With r2SCAN, harmonic, we obtain for YZn5 in P6/mmm a one-dimensional root-mean-square displacement of zinc at 298 K from r2SCAN of 0.097 Å.